Computed values

[LAK on r2SCAN geometries] amorphous ternary oxide containing gallium and zinc in a mole ratio of 1 to 1, O atom (bonded to 1 Ga and 2 Zn; 2.97 Å from the defect) at an O vacancy holding one H (charge -1; as H on metal; the missing O was bonded to 2 Ga and 1 Zn; nearest metals Ga at 1.4 Å, Ga at 2.0 Å, Zn at 2.0 Å, Ga at 3.3 Å and Ga at 3.5 Å) (remark: such values missed their lab check; a learned potential made the glass; metals trap two of the electrons; includes a lasting rearrangement of the glass): ¹⁷O NMR quadrupolar coupling parameter C_Q = -3.66 MHz
[DFT-r2SCAN] amorphous indium gallium zinc oxide with an atomic ratio of In:Ga:Zn = 1:1:4, Zn atom (bonded to 4 O; 3.82 Å from the defect) at an O vacancy holding one H (charge +1; as H on metal; the missing O was bonded to 1 In, 1 Ga and 2 Zn; nearest metals Ga at 1.8 Å, Zn at 2.0 Å, In at 2.5 Å, Zn at 2.6 Å and Ga at 3.2 Å) (remark: such values missed their lab check; a learned potential made the glass): ⁶⁷Zn C_Q = -26.6 MHz, EFG asymmetry parameter η = 0.44
[DFT-r2SCAN] baddeleyite-type HfO2, Y dopant on a Hf site adjacent to a Sn dopant on a Hf site, in its lowest form at each charge (remark: not checked against measurements): lowest principal value of the force dipole tensor at defect charge q = -1, Fermi level at the top of the valence band (positive when it dilates the crystal) = 6.2 eV, intermediate principal value of the elastic dipole tensor (positive = expansive) for charge state -1, Fermi level at the VBM = 8.8 eV, largest principal elastic dipole component, q = -1, Fermi level referenced to and set at the VBM (positive sign for lattice dilation) = 17.1 eV
[DFT-HSE06] hexagonal BN, Be dopant on a B site adjacent to a Be dopant on a B site, at the measured lattice, charge -1, spin 1/2, about C2 symmetry, nucleus: Be with 3 N at 1.55 to 1.58 Å, part of the defect, 1.58 Å from the atom with the most spin, mean of 2 alike: principal hyperfine value of Be-9, smallest in magnitude = -0.50 MHz, principal hyperfine value of Be-9, middle in magnitude = 5.58 MHz, largest in absolute value of the three ⁹Be principal hyperfine couplings = 5.95 MHz
[harmonic transition-state theory on rev-vdW-DF2] surface reaction CCHCHCHCO_ads → CCHCHCHC_ads + O_ads on single-crystal Rh(100) (remark: this method missed its lab check on barriers): decadic logarithm of the forward rate coefficient in s⁻¹ at 200 °C = 3.2, decadic logarithm of the forward rate coefficient in s⁻¹ at 300 °C = 5.0, decadic logarithm of the forward rate coefficient in s⁻¹ at 400 °C = 6.2, log10 of the reverse rate constant in s⁻¹ at 300 °C, per site at unit coverages = 2.9
[HSE06 on r2SCAN geometries] wz-CdSe (P6_3mc) with 2.78% In substitution on the Cd sublattice, 4.9×10²⁰ cm⁻³, periodic array of neutral dopants, at the undoped r2SCAN+rVV10 lattice, no spin-orbit coupling (remark: not checked against measurements): host-core-aligned shift of the valence band maximum (VBM) with doping = -0.031 eV, spectral weight retained by the valence band edge = 97 %, In share of the VB edge = 0.2 %, dopant-induced CB edge shift (host-core reference) = -0.138 eV, band-unfolding weight of the CBM state = 97 %, fraction of the conduction band edge state on indium = 5.0 %
[DD-r2SCAN] cubic Y2O3, Sb dopant on an Y site, in its lowest form at each charge (remark: not checked against measurements): relaxation volume for q = -2, EF at the VBM = 14.2 Å3, ΔV_rel (q = -2, EF = EC) = 4.9 Å3, minimum dE_f/dε over defect orientations for biaxial tensile strain in the (001) plane, q = -2, EF at the VBM = -158 meV/%, biaxial strain coefficient of the defect formation energy ((001) plane, tensile positive), highest value over all orientations, charge state -2, Fermi energy at the valence-band edge = -118 meV/%, rate of change of the formation energy with uniaxial-stress tensile strain along [110], q = -2, Fermi energy at the valence band edge, lowest value over orientations = -72 meV/%, max ∂E_form/∂ε for [110] uniaxial stress, tension positive, maximum taken over orientations, charge state q = -2, εF = VBM = -21 meV/%
[ωB97M-V//r2SCAN+rVV10] amorphous HfOF2, reaction Hf* + 4 F* + 3 Sn(acac)2(g) → Hf vacancy + HfF(acac)3(g) + 3 SnF(acac)(g) at a top Hf atom (originally bonded to 6 F), 1.39 nm² cell (remark: r2SCAN+rVV10 missed its lab check on which materials etch; one site of one small amorphous model): overall reaction energy per removed atom = 2.06 eV